DFT results

NpO6Tl2Y (#225) by r2SCAN meta-GGA -> NN Np–O separation 2.02 Å, NN Y–O separation 2.27 Å, NN Tl–O separation 3.04 Å
PbGe5Br12 (C2/m) by r2SCAN+rVV10 -> volume per atom 30.1 Å³/atom
Br8EuGa2 (#12) by r2SCAN+rVV10 -> formation energy from the elements -1.29 eV/atom
Au3CaSn2 (#12) by r2SCAN meta-GGA -> imaginary part of the interband dielectric function at 0.5 eV 63, imaginary part of the interband dielectric function at 0.75 eV 45, imaginary part of the interband dielectric function at 1 eV 39, imaginary part of the interband dielectric function at 1.25 eV 33, imaginary part of the interband dielectric function at 1.5 eV 30, imaginary part of the interband dielectric function at 2 eV 23